Computed values

Crystal	Space group	Method	Result
Au2 Rh1 Zr1	P4/nmm	r2SCAN	ε_2^inter(0.5 eV) 41; ε_2^inter(0.75 eV) 30; ε_2^inter(1 eV) 18; ε_2^inter(1.25 eV) 19; ε_2^inter(1.5 eV) 20; ε_2^inter(2 eV) 18
Ag4 Mg1	I4/m	r2SCAN	ε_2^inter(0.5 eV) 63; ε_2^inter(0.75 eV) 20; ε_2^inter(1 eV) 7.2; ε_2^inter(1.25 eV) 3.7; ε_2^inter(1.5 eV) 2.0; ε_2^inter(2 eV) 1.1
La2 Rh2 Sn1	C2/c	r2SCAN	ε_2^inter(3 eV) 18; ε_2^inter(5 eV) 7.6
Au1 Ga4 Y5	P4/mmm	r2SCAN	ε_2^inter(0.5 eV) 44; ε_2^inter(0.75 eV) 38; ε_2^inter(1 eV) 32; ε_2^inter(1.25 eV) 42; ε_2^inter(1.5 eV) 33; ε_2^inter(2 eV) 25
Pt5 Ti1 Zn2	I4/mmm	r2SCAN	ε_2^inter(3 eV) 25; ε_2^inter(5 eV) 5.9
Mn2GeC	P63/mmc	r2SCAN	ε_2^inter(0.5 eV) 15; ε_2^inter(0.75 eV) 38; ε_2^inter(1 eV) 36; ε_2^inter(1.25 eV) 31; ε_2^inter(1.5 eV) 33; ε_2^inter(2 eV) 29
Bi1 Pd9 Ti2	P4/mmm	r2SCAN	ε_2^inter(0.5 eV) 42; ε_2^inter(0.75 eV) 52; ε_2^inter(1 eV) 46; ε_2^inter(1.25 eV) 44; ε_2^inter(1.5 eV) 39; ε_2^inter(2 eV) 42
Ga1 Lu3 Se2	Immm	r2SCAN	ε_2^inter(3 eV) 8.4; ε_2^inter(5 eV) 7.3
Cu1 Ga2 La1 Ru1	P4/nmm	r2SCAN	ε_2^inter(0.5 eV) 69; ε_2^inter(0.75 eV) 49; ε_2^inter(1 eV) 43; ε_2^inter(1.25 eV) 30; ε_2^inter(1.5 eV) 24; ε_2^inter(2 eV) 16
Cu1 Pd3	Imm2	r2SCAN	ε_2^inter(0.5 eV) 86; ε_2^inter(0.75 eV) 52; ε_2^inter(1 eV) 37; ε_2^inter(1.25 eV) 29; ε_2^inter(1.5 eV) 25; ε_2^inter(2 eV) 20
Ba3Rh4Si16	I4/mmm	r2SCAN	ε_2^inter(0.5 eV) 85; ε_2^inter(0.75 eV) 60; ε_2^inter(1 eV) 40; ε_2^inter(1.25 eV) 24; ε_2^inter(1.5 eV) 18; ε_2^inter(2 eV) 17
Ir1 Ti1 Y1	P4/nmm	r2SCAN	ε_2^inter(3 eV) 15; ε_2^inter(5 eV) 12
Cu3 Pt5	P1	r2SCAN	ε_2^inter(3 eV) 12; ε_2^inter(5 eV) 5.1
Al3 Mg1 Pt1	P21/m	r2SCAN	ε_2^inter(0.5 eV) 51; ε_2^inter(0.75 eV) 53; ε_2^inter(1 eV) 46; ε_2^inter(1.25 eV) 37; ε_2^inter(1.5 eV) 31; ε_2^inter(2 eV) 21
Al10 Lu1 Os2	Cmcm	r2SCAN	ε_2^inter(3 eV) 23; ε_2^inter(5 eV) 11
Sn3 Zn1 Zr5	P63/mcm	r2SCAN	ε_2^inter(0.5 eV) 60; ε_2^inter(0.75 eV) 25; ε_2^inter(1 eV) 19; ε_2^inter(1.25 eV) 21; ε_2^inter(1.5 eV) 21; ε_2^inter(2 eV) 17